Simulation summary

* CaGa2O4 (P21): r2SCAN+rVV10 magnetization M 0.0 Bohr magnetons per atom
* BaOsB (No. 59): vdW-DF3-opt2 magnetization M 0.0 Bohr magnetons per atom
* Ca2Pd4In3 (No. 64): r2SCAN meta-GGA magnetization M 0.0 Bohr magnetons per atom
* Th4GeAs3 (No. 65): r2SCAN+rVV10 magnetization M 0.0 Bohr magnetons per atom
* V3B2 (No. 127): r2SCAN meta-GGA magnetization M 0.0 Bohr magnetons per atom
* YAl3Ge3 (No. 194): r2SCAN meta-GGA magnetization M 0.0 Bohr magnetons per atom
* Ta2V3Ge (No. 194): r2SCAN meta-GGA magnetization M 0.0 Bohr magnetons per atom
* Ba6Sb3O (No. 36): r2SCAN+rVV10 (remark: the magnetic order is undecided) magnetization M 0.1 Bohr magnetons per atom
* Ba2SrThTe7 (No. 44): r2SCAN+rVV10 magnetization M 0.0 Bohr magnetons per atom
* Mg7Au2In (No. 123): r2SCAN+rVV10 magnetization M 0.0 Bohr magnetons per atom
* Ba3Zn2Ga4 (No. 187): r2SCAN+rVV10 magnetization M 0.0 Bohr magnetons per atom
* Ag3TaTe4 (No. 215): r2SCAN+rVV10 magnetization M 0.0 Bohr magnetons per atom
* rock-salt CdTe (Fm-3m): r2SCAN+rVV10 magnetization M 0.0 Bohr magnetons per atom
* Y3Co2Ge7 (No. 65): r2SCAN meta-GGA magnetization M 0.0 Bohr magnetons per atom
* BiAsTe3 (No. 160): HSE06+D3 magnetization M 0.0 Bohr magnetons per atom
* Ca3N2 (R-3c): r2SCAN meta-GGA magnetization M 0.0 Bohr magnetons per atom
* BaYAgTe3 (Cmcm): r2SCAN+rVV10 magnetization M 0.0 Bohr magnetons per atom
* Ag4TeSe2 (No. 1): r2SCAN meta-GGA magnetization M 0.0 Bohr magnetons per atom
* La4Ni2InB6 (R-3m): GGA-PBEsol magnetization M 0.0 Bohr magnetons per atom
* CaRhBi (Pnma): GGA-PBEsol magnetization M 0.0 Bohr magnetons per atom
* GaS (No. 160): r2SCAN+D4 magnetization M 0.0 Bohr magnetons per atom
* NiGaW2O8 (No. 7): r2SCAN+U magnetization M 0.0 Bohr magnetons per atom
* Ruddlesden-Popper Sr4Fe3O10: r2SCAN+U (remark: the magnetic order is undecided) magnetization M 0.7 Bohr magnetons per atom
* Ba2IrGa (R3m): rev-vdW-DF2 magnetization M 0.0 Bohr magnetons per atom